{"compound": "LuNbO4", "space_group": "P4/nbm", "method": "DFT-PBEsol", "lowest Γ-point phonon frequency excluding acoustic modes (imaginary reported as negative) [cm⁻¹]": 83.65, "direction-averaged optical dielectric constant": 5.198, "n_avg (long-wavelength limit, mean over directions)": 2.280, "signed birefringence (n_ε − n_ω)": 0.060}
{"compound": "Ni1 Pd2 Ta1", "space_group": "P4/mmm", "system": "-1.2% biaxial strain in the (001) plane", "method": "HSE03", "average volume per atom [A^3/atom]": 14.1}
{"compound": "Li1 S2 Sc1", "space_group": "P3m1", "method": "DFT-PBEsol", "lowest Γ-point phonon frequency excluding acoustic modes (imaginary reported as negative) [cm⁻¹]": 164.6, "direction-averaged optical dielectric constant": 6.192, "n_avg (long-wavelength limit, mean over directions)": 2.488, "signed birefringence (n_ε − n_ω)": -0.506}
{"compound": "La2 O3 Y1", "space_group": "P-3m1", "system": "+1.2% biaxial strain in the (0001) plane", "method": "DFT (LDA)", "average volume per atom [A^3/atom]": 15.2}